First-principles data

Compound	Case	Method	Remark	Result
the reaction Ir(cyclo[CH2CHCHCHCHCH])(EtCp)* → Ir(EtCp)* + cyclo[CH2CHCHCHCHCH]* on Ir(100)	-	RPBE//rev-vdW-DF2	an adsorbate's ring lies on the surface, and has nearly left its metal	activation barrier from the adsorbed reactant 0.98 eV
the reaction NH3* → NH2* + H* on Rh(111) precovered with 1.9 (EtCp) per nm²	1.57 nm² cell	r2SCAN+rVV10//rev-vdW-DF2	the same calculation in rev-vdW-DF2 missed its lab check on clean surfaces' barriers; the slab's lower magnetic state isn't used	activation barrier from the adsorbed reactant 1.18 eV; reverse activation barrier from the separately adsorbed products 1.25 eV; energy of the transition state relative to the gas-phase reactant 0.35 eV
reaction NiCp(NO)* → Ni(cyclo[CCHCHCHCH])(NO)* + H* on Si-terminated NiSi2(111) precovered with 5.2 CH3 per nm²	1.15 nm² cell	RPBE//rev-vdW-DF2	the reactant is unbound in this method, so this means little	activation barrier from the adsorbed reactant 1.31 eV
(CH₃)₃CNH₂(ads) → CH₃C(CH₂)(CH₃)NH₂(ads) + H(ads) on Mo(110) at an I precoverage of 5.3 nm⁻²	1.12 nm² cell	rev-vdW-DF2	this method missed its lab check on clean surfaces' barriers	activation barrier from the adsorbed reactant 0.93 eV; energy of the transition state less that on the clean surface, both relative to the gas 0.91 eV
the reaction Al(CH3CH(CH2)CH3)(Me-amd)* → Al(CH3CH(CH2)CH3)* + Me-amd* on Al-terminated NiAl(100)	Me-amd: N,N'-dimethylacetamidinate	optB88-vdW//rev-vdW-DF2	the same calculation in rev-vdW-DF2 missed its lab check; DFT didn't follow the whole path	activation barrier from the adsorbed reactant 0.78 eV
the reaction NiCl2* → NiCl* + Cl* on Ni-terminated δ-Ni2Si(100) (axes b < a < c) precovered with 9.6 O per nm²	1.05 nm² cell	optB88-vdW//rev-vdW-DF2	the same calculation in rev-vdW-DF2 missed its lab check on clean surfaces' barriers; the surface itself rearranges; an adsorbed state may be short-lived; it may split as it lands; the layer has a lower arrangement that the search missed; the barrier may be too high, as the path starts above the reactants' lowest state; the layer rearranges into a higher form than its reference, and a lower one may exist; may include a further rebuilding of the surface; the saddle is mainly another motion than the bond's breaking	activation barrier from the adsorbed reactant 0.65 eV
reaction Mo(C₆H₆)₂* → Mo(C₆H₆)* + C₆H₆* on Si-terminated tetragonal MoSi₂(112) precovered with 4.8 H per nm²	1.65 nm² cell	optB88-vdW//rev-vdW-DF2	the same calculation in rev-vdW-DF2 missed its lab check on clean surfaces' barriers; the path may rise further; only an estimate, as no saddle converged	activation barrier from the adsorbed reactant 1.94 eV; energy of the transition state relative to the gas-phase reactant 0.69 eV
reaction CoCl₂* → CoCl* + Cl* on Si-terminated CoSi₂(111) precovered with 5.4 CH₃ per nm²	1.12 nm² cell	RPBE//rev-vdW-DF2	the surface itself rearranges; the layer rearranges into a lower form than its reference; the saddle has no imaginary mode on a rigid slab	activation barrier from the adsorbed reactant 0.63 eV; reverse activation barrier from the separately adsorbed products 1.05 eV